Calculated properties

Crystal	System	Theory	Remark	Result
lanthanum-doped wurtzite Al₀.₆₇Sc₀.₃₃N (12.5% of cation sites)	zero pressure, one Al₂₆Sc₁₆La₆N₄₈ SQS, single-domain state	DFT-LDA	the same calculation in r2SCAN+rVV10 missed its lab check	piezoelectric constant d33 26.1 pm/V; piezoelectric constant d31 -10.6 pm/V; piezoelectric constant d15 -5.8 pm/V; piezoelectric constant d33,f of a clamped film (along c) 12.72 pm/V
hexagonal wurtzite ZnS	stress-free, single domain	DFT (PBEsol)	not checked against measurements	piezoelectric constant d33 1.9 pm/V; piezoelectric constant d31 -1.3 pm/V; piezoelectric constant d15 -3.5 pm/V; piezoelectric constant d33,f of a clamped film (along c) 1.13 pm/V
wurtzite AlN alloyed with Li and Ta at 16.7% and 16.7% of the cation sites, respectively	zero pressure, one Al₃₂Li₈Ta₈N₄₈ SQS, single-domain state	r2SCAN+rVV10	this method missed its lab check; uncertain, as one strain is very soft; functionals disagree widely	piezoelectric constant d33 33.8 pm/V
polar orthorhombic HfO₂ (space group Pca2_1) with 12.5% of the cations replaced by Lu and 12.5% by Ta	mechanically free, single Hf₂₄Lu₄Ta₄O₆₄ SQS, monodomain, long axis as 1, polarization as 3, sign of P taken from the fluorite reference	r2SCAN meta-GGA	not checked against measurements	piezoelectric constant d33 -1.6 pm/V; piezoelectric constant d31 -4.9 pm/V; piezoelectric constant d32 -1.6 pm/V; piezoelectric constant d15 -3.9 pm/V; piezoelectric constant d24 7.3 pm/V; piezoelectric constant d33,f of a clamped film (along c) -3.41 pm/V